Zr5Si4 in P63/mcm, Ge substituting for Si (Ge_Si) (13-fold site), 1 in every 16 substituted
functional: r2SCAN+SOC
DOS within ~0.4 eV of EF: 0.480 states/eV per atom

MgAg2SiTeS3 in Cm
functional: GGA-PBEsol
volume per atom: 23 Å³/atom

Ir3CuZn4 in I4/mmm, (1 0 0)-oriented surface, film 10.5 angstroms in thickness
functional: GGA-PBEsol
DOS within ~0.2 eV of EF: 0.452 states/eV per atom

Sc10Ga3As3 in P-62m, Zn substituting for Ga (Zn_Ga), 1 in every 6 substituted
functional: r2SCAN meta-GGA
substitution energy E_sub: 1.1 eV